Computed values

1. AsOF in Cc, (100) in-plane biaxial strain of +3%: r²SCAN+D3(BJ) CBM effective mass 0.89 mₑ